First-principles data

MACE-MPA-0 (machine-learned potential) run on tetragonal intermetallic WRuIr2 (I4/mmm) finished: energy of formation = -0.23 eV per atom
r²SCAN run on orthorhombic Ga4AgCuAs2Te4 (C222) finished: energy of formation = -0.35 eV per atom
r²SCAN run on rhombohedral Zn3Mg2Se4Te (R3m) finished: energy of formation = -0.97 eV per atom
PET-OMAD-S (machine-learned potential) run on tetragonal intermetallic BaAlIn3 (I4mm) finished: energy of formation = -0.35 eV per atom
HSE06+D3(BJ) run on triclinic zirconium gold fluoride ZrAuF6 (P-1) finished: energy of formation = -2.54 eV per atom
LDA run on tetragonal intermetallic CoNiAl2 (P4/mmm) finished: energy of formation = -0.65 eV per atom
PET-MAD-S 1.6 (machine-learned potential) run on cubic tantalum iridium silicide TaIrSi (F-43m) finished: energy of formation = -0.79 eV per atom
LAK run on tetragonal titanium nickel copper silicide TiNiCuSi2 (I-4m2) (remark: doubtful: it includes the strain energy of another functional's geometry) finished: energy of formation = -0.40 eV per atom
SevenNet-l3i5 (machine-learned potential) run on monoclinic HgPbBaO2Br2 (Cm) finished: energy of formation = -1.48 eV per atom
GGA-PBEsol run on monoclinic nickel zinc antimonide Ni4ZnSb (C2/m) finished: energy of formation = -0.12 eV per atom
OFR2 run on trigonal intermetallic Pt3Au2Cu (P-3m1) finished: energy of formation = -0.04 eV per atom
LDA run on monoclinic potassium silver cadmium sulfide KAgCdS2 (P2/c) finished: energy of formation = -0.71 eV per atom
r2SCAN+rVV10 run on tetragonal InCdIr4Sr4Si2 (I4mm) (remark: doubtful: it includes the strain energy of another functional's geometry) finished: energy of formation = -0.55 eV per atom
HSE06+D3(BJ) run on monoclinic AsSeCl (C2/m) finished: energy of formation = -0.38 eV per atom
PET-MAD-S 1.6 (machine-learned potential) run on rock-salt AlAs (Fm-3m) finished: energy of formation = -0.26 eV per atom [experimental value: AlAs (F-43m): formation enthalpy -27.8 kcal/mol (298 K)]
PET-OMat-S (machine-learned potential) run on tetragonal intermetallic LaZnIn2 (P4/mmm) finished: energy of formation = -0.38 eV per atom